Simulation summary

Task: estimate the r2SCAN result for the 13 O atoms (those within 4 Å of the defect) at an O vacancy (charge 0; the missing O was bonded to 3 Ga; nearest metals Ga at 1.3 Å, Ga at 1.4 Å, Ga at 3.0 Å, Ga at 3.2 Å and Ga at 3.5 Å) in amorphous Ga-Zn-O with Ga:Zn = 5:1 (remark: not checked against measurements; a learned potential made the glass; includes a lasting rearrangement of the glass).
Answer: average defect-induced change in the initial-state O 1s binding energy of the same atoms -0.02 eV

Q: What does ωB97X-D3(BJ) give for the reaction of Al(C2H5)(NH2)2 with NH3 to form Al(NH2)3 and C2H6 in the gas phase?
A: The ΔS‡(298 K, 1 bar) relative to separated reactants on the singlet surface is -145.4 J/(mol K) and the zero-point energy of the singlet transition state relative to the separated reactants is -3.8 kJ/mol.

Task: estimate the r²SCAN molecular dynamics result for one impact of a neutral 50 eV Ar atom on a-SiO2 with F (reconstructed) (incident at 30° from the normal, on a line that passes 1.22 Å from F at the top and 0.88 Å from O 3.1 Å below the top, slab at 0 K, depths below the host's highest atom, negative above it) (remark: one trajectory, not a mean; a learned potential made the glass).
Answer: kinetic energy of the target slab 27.7 fs into the simulation 7.58 eV, kinetic energy of the target slab 32.4 fs into the simulation 5.57 eV, kinetic energy of the target slab 49.6 fs into the simulation 8.79 eV, kinetic energy of the target slab 53.8 fs into the simulation 13.85 eV, kinetic energy of the target slab 90.7 fs into the simulation 14.31 eV and kinetic energy of the target slab 127.4 fs into the simulation 17.97 eV

Q: What does PBEsol (partly with r²SCAN force constants) + T-matrix and Boltzmann transport give for Ba on C's site in 4H-SiC (P63mc) (4H polytype, hexagonal (h) C site, charge +2, 2 unpaired electrons, no free-carrier scattering, 1e20 defects/cm³, averaged over directions) (remark: the same calculation in r2SCAN missed its lab check on dopants that give free carriers; the defect's scattering is probably a little low; leaves out scattering by the defect's spin or reorientation; from a small supercell, whose images affect the defect strongly; sensitive to a small gap between the defect's levels)?
A: The lattice thermal conductivity at 300 K with a boundary scattering length of 20 nm is 21.9 W/(m K), the lattice thermal conductivity at 300 K with a boundary scattering length of 100 nm is 44.1 W/(m K) and the lattice thermal conductivity at 300 K with a boundary scattering length of 1000 nm is 70.5 W/(m K).

Task: estimate the LAK on r²SCAN geometries result for an O atom (bonded to 1 In, 1 Ga and 1 Zn; 2.82 Å from the defect) at an O vacancy (charge 0; the missing O was bonded to 1 In, 1 Ga and 1 Zn; nearest metals In at 1.3 Å, Ga at 1.7 Å, Zn at 3.2 Å, In at 3.4 Å and Zn at 3.5 Å) in amorphous In-Ga-Zn-O (In:Ga:Zn = 1:2:1) (remark: such values missed their lab check; a learned potential made the glass; includes a lasting rearrangement of the glass).
Answer: ¹⁷O quadrupolar coupling constant C_Q 5.38 MHz

Q: What does LAK on r²SCAN geometries give for an In atom (bonded to 5 O; 3.23 Å from the defect) at an O vacancy holding one H (charge -1; as H on metal; the missing O was bonded to 1 In and 2 Ga; nearest metals In at 1.5 Å, Ga at 2.1 Å, Ga at 2.1 Å, In at 3.2 Å and Ga at 3.4 Å) in amorphous In-Ga-O with In:Ga = 2:1 (remark: such values missed their lab check, which had only other elements; a learned potential made the glass; the structure isn't a minimum in HSE06; it may ionize in a larger cell; metals trap two of the electrons, and in HSE06 such forms are almost never as stable as charge +1)?
A: The ¹¹⁵In nuclear quadrupole coupling constant (C_Q) is -184 MHz.

Q: What does r²SCAN+rVV10 give for a loss peak (mostly the O-H stretch of hydrogen-bonded OH bonded to two Hf) in the infrared difference spectrum (after less before, reacting groups only, field normal to the surface, 20 cm-1 line width) of the step O-H* + GaEt3 → O-GaEt2* + C2H6 on hydroxylated monoclinic HfO2(-111), with 2.3 terminal OH and 2.3 bridging OH per nm² (1.3 nm² cell) (remark: not checked against measurements; the product may have lower forms)?
A: The IR band strength lost per cell, taken as that of one line with the same peak amplitude is 38 km/mol.

Task: estimate the harmonic transition-state theory on rev-vdW-DF2 result for HCOOH* dissociation into HCO* and OH* on F-precovered Mo(321) (10.8 F/nm²) (1.11 nm² cell) (remark: this method missed its lab check on clean surfaces' barriers; the layer rearranges into a higher form than its reference, and a lower one may exist).
Answer: log10(k_rev/s⁻¹) at 300 °C, per site at unit coverages 0.6

Q: What does optB88-vdW on rev-vdW-DF2 geometries give for an ordered monolayer of the alkyne C8H6 (R-C≡CH → RCC* + ½ H2, R = phenyl) on unmodified silver (111) (4.63 molecules per nm², 2 per cell) (remark: this kind of calculation missed its lab check; such changes were mostly too negative; noisy by about 0.05 eV)?
A: The coating-induced work function change is -1.47 eV.

Q: What does r2SCAN give for interstitial N in V2AlC (P63/mmc) (most stable site, N next to 3 Al and 2 V)?
A: The minimum N-Al distance is 1.87 Å, the minimum N-V distance is 2.01 Å and the separation of the nitrogen atom from the closest ideal N-neighboring aluminum lattice site is 1.67 Å.

Q: What does BEEF-vdW on rescaled rev-vdW-DF2 geometries give for subsurface Si interstitial in Al-terminated γ-TiAl(110) (indices of the four-atom cell, 1.5 Si atoms/nm², most stable site 2.15 to 5 Å deep) (remark: the same calculation in rev-vdW-DF2 missed its lab check on pure metals; a whole plane shifted sideways, so it may depend on the slab's size; metastable, as a structure with a displaced host atom lies over 1 eV lower; reference state: metastable, as a structure with a displaced host atom lies lower)?
A: The energy relative to the Si adatom is 2.87 eV.

Q: What does r2SCAN give for near-interface Si_Hf in an a-HfO2/a-InGaZn4O7 stack (5.4 Å into the amorphous HfO2 from interface 1, at a site bonded to 7 O, Fermi level at the VBM of amorphous InGaZn4O7, against Si and hcp Hf) (remark: one site in one model; not converged with the cell's size; not checked against measurements)?
A: The formation energy of the 0 charge state is 3.41 eV.

Task: estimate the BEEF-vdW on rescaled rev-vdW-DF2 geometries result for Ta(110) with one Ta atom 2.2 Å below the surface replaced by Zr (remark: the same calculation in rev-vdW-DF2 missed its lab check on pure metals).
Answer: substitution energy E_sub (Zr on the Ta site, elemental solid reference states) 0.53 eV and ΔE_seg (this site minus the equivalent site at 4.6 Å depth) 0.02 eV

Task: estimate the r2SCAN result for Se on P's site in InAlP2 (P-4m2).
Answer: Bader charge on Se for defect charge state q = +1 -1.24 e

Task: estimate the r²SCAN+rVV10 result for Zr_1 on Cu(110).
Answer: nearest-neighbor Cu distance at the saddle point of the minimum-barrier hop 2.44 Å, height above the topmost atom of the clean surface at the saddle point of the lowest-barrier hop 1.23 Å, Bader charge in the transition state (TS) of the easiest hop 1.25 e and adatom local spin magnetic moment, magnitude, by Hirshfeld analysis at the saddle of the minimum-barrier hop 0.00 μ_B

Q: What does HSE06 on r²SCAN geometries give for an O atom (bonded to 4 In; 3.51 Å from the defect) at interstitial H (charge +1; as a hydroxyl; nearest metals Ga at 2.6 Å, In at 2.7 Å, In at 2.8 Å, In at 2.9 Å and Zn at 3.3 Å) in amorphous In-Ga-Zn-O (In:Ga:Zn = 5:1:6) (remark: such values missed their lab check; a learned potential made the glass)?
A: The ¹⁷O quadrupolar coupling constant C_Q is -2.92 MHz.

Q: What does DD-RSH-CAM give for the point defect Sc_Zn in Zn7MgSe8 (F-43m, No. 216) (an ordered alloy, on the 4b site with 4 Se neighbours at a mean 2.47 Å) (remark: less sure for a partly filled d or f shell; this method missed its lab check)?
A: The (+1/0) donor level above the valence band is 2.94 eV and the (+1/0) donor level below the conduction band is 0.26 eV.

Task: estimate the r2SCAN result for the (B_Ga + V_Ga) complex in wurtzite GaN (charge -2, C1 symmetry, local vibrational mode: the 4th highest of 5 found about its light atoms, in a phonon gap) (remark: its lab check passed, but had no case like this; the defect has a further local mode, which wasn't calculated).
Answer: mode frequency (harmonic) 445 cm-1 and mode wavenumber in the harmonic approximation (defect B as B-10 rather than B-11) 449 cm-1

Task: estimate the LAK on r²SCAN geometries result for ZnSe (F-43m) with N on 6.25% of the Se sites (1.4×10²¹ cm⁻³) (periodic array of neutral dopants, at the undoped r2SCAN lattice, no spin-orbit coupling) (remark: not checked against measurements).
Answer: valence-band shift ΔEv relative to the undoped crystal, aligned at the host cores 0.043 eV, retained spectral weight at the valence band maximum (VBM) 92 %, percentage contribution of nitrogen to the valence band maximum (VBM) 5.9 %, conduction-band shift ΔEc relative to the undoped crystal, aligned at the host cores -0.258 eV, remaining spectral weight at the bottom of the conduction band 92 % and N contribution to the conduction band minimum 4.7 %

Task: estimate the CCSD(T)//ωB97X-D3(BJ) result for the exchange reaction Mo(CH3)3Cl2(g) + Al(CH3)3(g) → Mo(CH3)4Cl(g) + Al(CH3)2Cl(g) (remark: not checked against measurements).
Answer: H(products) − H(reactants) at 298 K -35.7 kJ/mol

Q: What does harmonic transition-state theory on RPBE//rev-vdW-DF2 give for the surface step AlH2(acac)* → AlH2* + acac* on the Pt(111) surface (acac: acetylacetonate) (remark: the path may rise further; only an estimate, as no saddle converged; further bonds break past the saddle)?
A: The log10 of the probability of reaction per surface impingement from the gas at 300 °C is -19.1.

Task: estimate the PBEsol on r²SCAN+rVV10 geometries result for N-doped 180° (010) domain wall (N on the O site) in the polar orthorhombic Pca2_1 phase of ZrO2 (with the tetragonal pattern kept and the polar layers in register, charge -1, defect at (0.25, 0.75, 0.25) of the non-polar parent's cell, 3-fold O site, one defect per 54 Å² of wall, wall moving with oxygen staying in its cation tetrahedron) (remark: not checked against measurements; the wall slides freely from some places; uncorrected for its images' field, which can attract the wall).
Answer: maximum cumulative energy rise as the domain wall passes the defect, easier direction 0.479 eV and overall activation energy for the domain wall to cross the defect, harder direction 0.493 eV

Task: estimate the PBEsol result for cation-anion co-doped Hf0.5Zr0.5O2 (Al on 6.25% of metal sites, F on 3.12% of anion sites) in the antipolar orthorhombic Pbca phase (stress-free, one quasi-random Hf15Zr15Al2O62F2 cell) (remark: not checked against measurements).
Answer: calculated VBM–CBM gap (counting any defect levels) 3.83 eV

Q: What does DD-PBE0 on HSE06 geometries give for the point defect Rh_Ga in monoclinic Ga2O3 (charge +1, spin 1/2, on the Ga site with 6 O at a mean 2.00 Å, about Cs symmetry)?
A: The N↑ − N↓ summed over all Ga atoms is 0.00 electrons, the N↑ − N↓ summed over all O atoms is 0.28 electrons and the N↑ − N↓ summed over all Rh atoms is 0.71 electrons.